When K₃Pa₂NpN₆ (space group C2/m, no. 12) is calculated with r²SCAN, the shortest Np–N distance is 2.24 Å, the shortest Pa–N distance is 2.27 Å and the shortest K–N distance is 2.96 Å.
We ran r²SCAN on Sc₄GeAsS₂ (space group P2/m, no. 10) and found that its incompressibility is 91 GPa.